Simulation summary

Q: What does r2SCAN+rVV10 give for a shorted capacitor of wurtzite Zn0.67Mg0.33O (0001) between N-ended NbN(111) electrodes (8 cation planes thick, ordered alloy with zigzag chains of the rarer cation, rock-salt NbN strained to fit the film, abrupt single-domain model, planes counted from the interface that the polarization points away from) (remark: not checked against measurements; an electrode reconstructed)?
A: The average cation Bader charge in cation layer 7 is 1.41 e and the average cation Bader charge in cation layer 8 is 1.40 e.

Task: estimate the r2SCAN+rVV10 result for a zero-bias junction of w-AlN(0001) with Ti-terminated TiC(111) on both sides (monodomain film of 8 cation layers, rocksalt TiC electrodes strained to the film lattice, sharp interfaces, layer index increasing along P) (remark: not checked against measurements).
Answer: average cation Bader charge in cation layer 7 2.40 e and average cation Bader charge in cation layer 8 1.49 e

Q: What does r2SCAN+rVV10 give for tetragonal (P4mm) PbTiO3(001) sandwiched between short-circuited Pt(001) electrodes (13 cation planes thick, ending in PbO, fcc Pt strained to fit the film, abrupt single-domain model, planes counted from the interface that the polarization points away from) (remark: not checked against measurements)?
A: The average cation Bader charge in cation layer 7 is 1.43 e, the average cation Bader charge in cation layer 8 is 2.29 e, the average cation Bader charge in cation layer 9 is 1.43 e, the average cation Bader charge in cation layer 10 is 2.29 e, the average cation Bader charge in cation layer 11 is 1.43 e and the average cation Bader charge in cation layer 12 is 2.29 e.

Task: estimate the r2SCAN+rVV10 result for a zero-bias junction of FE Hf0.5Zr0.5O2(001) (Pca2_1) with N-terminated TaN(111) on both sides (8 cation planes thick, ordered alloy, rock-salt TaN strained to fit the film, abrupt single-domain model, polarization counted from cubic fluorite, polarity named as it started, planes counted from the interface that the polarization points away from) (remark: not checked against measurements; the film didn't stay uniform, so its phase and any polarization are only the starting ones; an electrode reconstructed).
Answer: average cation Bader charge in cation layer 7 2.67 e and average cation Bader charge in cation layer 8 2.59 e

Task: estimate the r2SCAN+rVV10 result for a shorted capacitor of polar (Pca21) Hf0.5Zr0.5O2 (001) between Ti-ended TiN(111) electrodes (10 cation planes thick, ordered alloy, rock-salt TiN strained to fit the film, abrupt single-domain model, polarization counted from cubic fluorite, planes counted from the interface that the polarization points away from) (remark: not checked against measurements; the film became distorted at an interface).
Answer: average cation Bader charge in cation layer 7 2.67 e, average cation Bader charge in cation layer 8 2.63 e, average cation Bader charge in cation layer 9 2.54 e and average cation Bader charge in cation layer 10 1.96 e

Task: estimate the r2SCAN+rVV10 result for a ferroelectric o-phase (Pca21) ZrO2 (001) layer between two grounded Mo (110) contacts (8 cation planes thick, bcc Mo strained to fit the film, abrupt single-domain model, polarization counted from cubic fluorite, planes counted from the interface that the polarization points away from) (remark: not checked against measurements).
Answer: average cation Bader charge in cation layer 7 2.67 e and average cation Bader charge in cation layer 8 2.26 e

Task: estimate the r2SCAN+rVV10 result for a shorted MIM capacitor with a wurtzite AlN(0001) dielectric and Al(111) electrodes (monodomain ferroelectric 10 cation layers thick, fcc Al strained to be commensurate with it, sharp interfaces, layers indexed from the interface where P points into the film) (remark: not checked against measurements; an electrode reconstructed).
Answer: average cation Bader charge in cation layer 7 2.40 e, average cation Bader charge in cation layer 8 2.40 e, average cation Bader charge in cation layer 9 2.40 e and average cation Bader charge in cation layer 10 2.13 e

Task: estimate the r2SCAN+rVV10 result for a wurtzite-structured Al0.75Sc0.25N(0001) thin film with zirconium (0001) top and bottom electrodes shorted together (8 cation planes thick, ordered alloy with zigzag chains of the rarer cation, hcp Zr strained to fit the film, single domain, planes counted from the interface that the polarization points away from) (remark: not checked against measurements; an interface reacted).
Answer: average cation Bader charge in cation layer 7 2.26 e and average cation Bader charge in cation layer 8 1.53 e

Q: What does r2SCAN+rVV10 give for a shorted MIM capacitor with a wurtzite Al0.67Sc0.33N(0001) dielectric and Al(111) electrodes (abrupt-interface single-domain slab with 10 cation planes, minority cations forming ordered zigzag chains, film lattice imposed in plane on fcc Al, polarization directed toward higher plane numbers) (remark: not checked against measurements; an electrode reconstructed)?
A: The average cation Bader charge in cation layer 7 is 2.23 e, the average cation Bader charge in cation layer 8 is 2.23 e, the average cation Bader charge in cation layer 9 is 2.23 e and the average cation Bader charge in cation layer 10 is 2.06 e.

Q: What does r2SCAN+rVV10 give for a metal–ferroelectric–metal stack (P4mm BaTiO3 (001) film, TiC (001) electrodes, short-circuited) (16 cation planes thick, ending in TiO2 below and BaO above, rock-salt TiC strained to fit the film, abrupt single-domain model, polarized toward the top interface, planes counted from the interface that the polarization points away from) (remark: not checked against measurements; the electrode is strained by up to 8.2%)?
A: The average cation Bader charge in cation layer 7 is 2.29 e, the average cation Bader charge in cation layer 8 is 1.56 e, the average cation Bader charge in cation layer 9 is 2.29 e, the average cation Bader charge in cation layer 10 is 1.56 e, the average cation Bader charge in cation layer 11 is 2.29 e and the average cation Bader charge in cation layer 12 is 1.56 e.

Task: estimate the r2SCAN+rVV10 result for a ferroelectric o-phase (Pca21) Hf0.5Zr0.5O2 (001) layer between two grounded W (110) contacts (8 cation planes thick, ordered alloy, bcc W strained to fit the film, abrupt single-domain model, polarization counted from cubic fluorite, with 1 O removed for each outermost cation at its top interface, polarized away from the top interface, planes counted from the interface that the polarization points away from) (remark: not checked against measurements).
Answer: average cation Bader charge in cation layer 7 2.66 e and average cation Bader charge in cation layer 8 2.28 e

Task: estimate the r2SCAN+rVV10 result for a w-Al0.67Sc0.33N(0001) capacitor with RuO2-terminated SrRuO3(001) electrodes under short-circuit boundary conditions (8 cation planes thick, ordered alloy with zigzag chains of the rarer cation, cubic perovskite SrRuO3 strained to fit the film, single domain, planes counted from the interface that the polarization points away from) (remark: not checked against measurements; the electrode is strained by up to 6.2%; an electrode reconstructed; an interface reacted).
Answer: average cation Bader charge in cation layer 7 2.23 e and average cation Bader charge in cation layer 8 2.23 e

Task: estimate the r2SCAN+rVV10 result for a ferroelectric o-phase (Pca21) Hf0.5Zr0.5O2 (001) layer between two grounded Mo (110) contacts (8 cation planes thick, ordered alloy, bcc Mo strained to fit the film, abrupt single-domain model, polarization counted from cubic fluorite, with 1/6 O removed for each outermost cation at its top interface, polarized toward the top interface, planes counted from the interface that the polarization points away from) (remark: not checked against measurements).
Answer: average cation Bader charge in cation layer 7 2.66 e and average cation Bader charge in cation layer 8 2.21 e

Task: estimate the r2SCAN+rVV10 result for a slab of Pca2_1 Hf0.5Zr0.5O2(001) in contact on both sides with the Si face of short-circuited WSi2(001) electrodes (8 cation planes thick, ordered alloy, tetragonal WSi2 strained to fit the film, abrupt single-domain model, polarization counted from cubic fluorite, planes counted from the interface that the polarization points away from) (remark: not checked against measurements).
Answer: average cation Bader charge in cation layer 7 2.66 e and average cation Bader charge in cation layer 8 2.40 e

Q: What does r2SCAN+rVV10 give for tetragonal (P4mm) PbTiO3(001) sandwiched between short-circuited Pd(001) electrodes (17 cation planes thick, ending in TiO2, fcc Pd strained to fit the film, abrupt single-domain model, planes counted from the interface that the polarization points away from) (remark: not checked against measurements)?
A: The average cation Bader charge in cation layer 7 is 2.30 e, the average cation Bader charge in cation layer 8 is 1.43 e, the average cation Bader charge in cation layer 9 is 2.30 e, the average cation Bader charge in cation layer 10 is 1.43 e, the average cation Bader charge in cation layer 11 is 2.30 e and the average cation Bader charge in cation layer 12 is 1.43 e.

Q: What does r2SCAN+rVV10 give for wurtzite AlN(0001) sandwiched between short-circuited N-terminated WN(0001) electrodes (monodomain film of 8 cation layers, abrupt interfaces, WN in the NiAs structure strained to match it, layer 1 at the tail of the polarization vector) (remark: not checked against measurements; an electrode reconstructed)?
A: The average cation Bader charge in cation layer 7 is 2.40 e and the average cation Bader charge in cation layer 8 is 2.41 e.

Q: What does r2SCAN+rVV10 give for a shorted capacitor of wurtzite AlN (0001) between Co-ended CoAl(001) electrodes (8 cation planes thick, CsCl-type CoAl strained to fit the film, abrupt single-domain model, planes counted from the interface that the polarization points away from) (remark: not checked against measurements)?
A: The average cation Bader charge in cation layer 7 is 2.40 e and the average cation Bader charge in cation layer 8 is 2.27 e.

Q: What does r2SCAN+rVV10 give for a zero-bias junction of w-AlN(0001) with Nb-terminated NbN(111) on both sides (monodomain film of 8 cation layers, rocksalt NbN electrodes strained to the film lattice, sharp interfaces, layer index increasing along P) (remark: not checked against measurements; an electrode reconstructed)?
A: The average cation Bader charge in cation layer 7 is 2.40 e and the average cation Bader charge in cation layer 8 is 1.69 e.

Task: estimate the r2SCAN+rVV10 result for tetragonal-phase (P4mm) PbZr0.5Ti0.5O3(001) with NbO2-terminated SrNbO3(001) top and bottom contacts shorted together (17 cation planes thick, ending in PbO, ordered alloy, cubic perovskite SrNbO3 strained to fit the film, abrupt single-domain model, planes counted from the interface that the polarization points away from) (remark: not checked against measurements).
Answer: average cation Bader charge in cation layer 7 1.40 e, average cation Bader charge in cation layer 8 2.45 e, average cation Bader charge in cation layer 9 1.40 e, average cation Bader charge in cation layer 10 2.45 e, average cation Bader charge in cation layer 11 1.40 e and average cation Bader charge in cation layer 12 2.45 e

Task: estimate the r2SCAN+rVV10 result for a shorted capacitor of wurtzite Al0.67Sc0.33N (0001) between V-ended VN(111) electrodes (8 cation planes thick, ordered alloy with zigzag chains of the rarer cation, rock-salt VN strained to fit the film, abrupt single-domain model, planes counted from the interface that the polarization points away from) (remark: not checked against measurements; an electrode reconstructed).
Answer: average cation Bader charge in cation layer 7 2.23 e and average cation Bader charge in cation layer 8 1.81 e

Task: estimate the r2SCAN+rVV10 result for a zero-bias junction of w-ZnO(0001) with Ta-terminated TaN(111) on both sides (8 cation planes thick, rock-salt TaN strained to fit the film, single domain, planes counted from the interface that the polarization points away from) (remark: not checked against measurements; an interface reacted).
Answer: average cation Bader charge in cation layer 7 0.93 e and average cation Bader charge in cation layer 8 0.27 e

Task: estimate the r2SCAN+rVV10 result for a shorted capacitor of polar (Pca21) Hf0.5Zr0.5O2 (001) between Si-ended CoSi2(001) electrodes (16 cation planes thick, ordered alloy, fluorite-type CoSi2 strained to fit the film, abrupt single-domain model, polarization counted from cubic fluorite, planes counted from the interface that the polarization points away from) (remark: not checked against measurements; the electrode is strained by up to 5.1%).
Answer: average cation Bader charge in cation layer 7 2.67 e, average cation Bader charge in cation layer 8 2.67 e, average cation Bader charge in cation layer 9 2.67 e, average cation Bader charge in cation layer 10 2.67 e, average cation Bader charge in cation layer 11 2.67 e and average cation Bader charge in cation layer 12 2.67 e

Task: estimate the r2SCAN+rVV10 result for a shorted capacitor of wurtzite Al0.67Sc0.33N (0001) between Ti-ended TiN(111) electrodes (8 cation planes thick, ordered alloy with zigzag chains of the rarer cation, at +2% biaxial strain, rock-salt TiN strained to fit the film, abrupt single-domain model, planes counted from the interface that the polarization points away from) (remark: not checked against measurements).
Answer: average cation Bader charge in cation layer 7 2.23 e and average cation Bader charge in cation layer 8 1.74 e

Q: What does r2SCAN+rVV10 give for a zero-bias junction of w-Al0.67Sc0.33N(0001) with Ti-terminated TiC(111) on both sides (8 cation layers thick, ordered alloy with zigzag minority-cation chains, rocksalt TiC strained to match the film, abrupt interfaces, single domain, layers numbered from the interface the polarization points away from) (remark: not checked against measurements; the electrode is strained by up to 7.1%)?
A: The average cation Bader charge in cation layer 7 is 2.22 e and the average cation Bader charge in cation layer 8 is 1.58 e.